First-principles data

With r²SCAN+D3(BJ)-ATM, we obtain for BaSb2Bi (C2/m, #12) (remark: doubtful: the gap is so narrow that the bands may be crossed or inverted) a computed band gap of 0.05 eV.

With HSE06 hybrid DFT, we obtain for ZnAgTi4 (P4/mmm, #123) a computed band gap of 0.00 eV.

With HISS, we obtain for CaAlGaPo4 (I222) a computed band gap of 0.93 eV.

Calculations on BeSiP2 (I-42d, #122) with HSE06 hybrid DFT yield a computed band gap of 1.89 eV.

With HSE06 hybrid DFT, we obtain for In4N2PSb (P3m1, #156) ((0001) plane strained biaxially by -2%) a computed band gap of 0.00 eV.

Calculations on Al4FeMn (P4/mmm, #123) with PBEsol+SOC yield a computed band gap of 0.00 eV.

Calculations on ZnNiRuY2 (Imm2, #44) ((001) plane strained biaxially by -1%) with HSE06 hybrid DFT yield a computed band gap of 0.00 eV.

With HSEsol, we obtain for TaNbCo6Al4 (I4/mmm) a computed band gap of 0.00 eV.